r2SCAN+rVV10 predicts that KSnP in R-3m has a formation energy from the elements of -0.5 eV/atom.

HSE06+D3 gives Bi3TeBr7 in P3m1 a formation energy from the elements of -0.7 eV/atom.